Simulation summary

In the lab, Cr (bcc, Im-3m) shows a mean surface energy of 2.32 J/m² (value for 0 K).
Task: estimate the r2SCAN+rVV10 result for a bcc Cr(311) slab (6.4 Å thick layer).
Answer: surface energy 4.32 J/m2

Task: estimate the r2SCAN meta-GGA result for a triclinic Pd8Pt3Mg2(010) slab (P-1) (17.7 Å thick layer).
Answer: surface energy 1.73 J/m2